formula & system & theory & remark & result \\
\hline
gaseous W(CO)4(PF3) & name: tetracarbonyl(trifluorophosphine)tungsten & B2GP-PLYP-D3(BJ)//ωB97X-D3(BJ) & not checked against measurements & vertical IP 8.60 eV; IP_ad 8.43 eV; EA_vert 2.03 eV; adiabatic electron affinity EA_ad 2.29 eV; anion vertical detachment energy 2.54 eV \\
gaseous WO2(OMe) & name: methoxodioxotungsten & r2SCAN-D4//ωB97X-D3(BJ) & not checked against measurements & vertical IP 9.30 eV; IP_ad 8.64 eV; EA_vert 1.65 eV; adiabatic electron affinity EA_ad 1.84 eV; anion vertical detachment energy 1.99 eV \\
gaseous PtBr2(CO) & name: dibromo(carbonyl)platinum & r2SCAN-D4//ωB97X-D3(BJ) & not checked against measurements & vertical IP 9.12 eV; IP_ad 9.12 eV; EA_vert 2.50 eV; adiabatic electron affinity EA_ad 3.19 eV; anion vertical detachment energy 3.57 eV \\
gaseous AlMe(vinyl) & name: methyl(vinyl)aluminium & r2SCAN-D4//ωB97X-D3(BJ) & not checked against measurements & vertical IP 7.13 eV; IP_ad 6.32 eV; EA_vert 0.46 eV; adiabatic electron affinity EA_ad 0.84 eV; anion vertical detachment energy 1.10 eV \\
gaseous SbO2Cl & name: chlorodioxoantimony & CCSD(T)//ωB97X-D3(BJ) & not checked against measurements & vertical IP 11.53 eV; IP_ad 11.01 eV; EA_vert 1.86 eV; adiabatic electron affinity EA_ad 3.29 eV; anion vertical detachment energy 4.29 eV \\
gaseous HfEtCl & name: chloro(ethyl)hafnium & r2SCAN-D4//ωB97X-D3(BJ) & not checked against measurements; the spin-orbit correction may lower a closed shell slightly too much & vertical IP 7.04 eV; adiabatic ionisation potential (AIP) for forming the rearranged cation 6.37 eV; EA_vert 0.73 eV; adiabatic electron affinity EA_ad 0.79 eV \\
gaseous Si(OMe)(OEt) & name: ethoxo(methoxo)silicon & ωB97M-V//ωB97X-D3(BJ) & not checked against measurements & vertical IP 9.16 eV; IP_ad 8.48 eV \\
gaseous BaCl & name: barium monochloride & ωB97M-V//ωB97X-D3(BJ) & not checked against measurements & vertical IP 4.87 eV; IP_ad 4.87 eV; EA_vert 0.94 eV; adiabatic electron affinity EA_ad 1.01 eV; anion vertical detachment energy 0.99 eV \\
gaseous Sn(OMe)2 & name: dimethoxotin & ωB97M-V//ωB97X-D3(BJ) & not checked against measurements & vertical IP 9.41 eV; adiabatic ionisation potential (AIP) for forming the rearranged cation 8.35 eV; EA_vert 0.35 eV; adiabatic electron affinity EA_ad 0.68 eV; anion vertical detachment energy 1.04 eV \\
gaseous YBr2 & name: yttrium dibromide & B2GP-PLYP-D3(BJ)//ωB97X-D3(BJ) & not checked against measurements & vertical IP 6.66 eV; IP_ad 6.57 eV; EA_vert 1.45 eV; adiabatic electron affinity EA_ad 1.62 eV; anion vertical detachment energy 1.67 eV \\
gaseous Si(NMe2)3(OMe) & name: tris(dimethylamino)(methoxy)silane & PBE0-D3(BJ)//ωB97X-D3(BJ) & not checked against measurements & vertical IP 7.45 eV; IP_ad 6.99 eV \\
gaseous Sn(nBu)Cl3 & name: butyltrichlorotin & B2GP-PLYP-D3(BJ)//ωB97X-D3(BJ) & not checked against measurements & vertical IP 10.55 eV; IP_ad 9.77 eV; EA_vert 0.29 eV; adiabatic electron affinity EA_ad 1.71 eV; anion vertical detachment energy 3.17 eV \\